Simulation summary

[an optimally tuned hybrid (PBE-based, with a spin-orbit correction)] ZrMo2O8 in P-31c: computed excess of the least direct gap over the band gap, by the optimally tuned hybrid = 0.07 eV
[an optimally tuned hybrid (PBE-based, with a spin-orbit correction)] InTe in R3m: computed excess of the least direct gap over the band gap, by the optimally tuned hybrid = 0.14 eV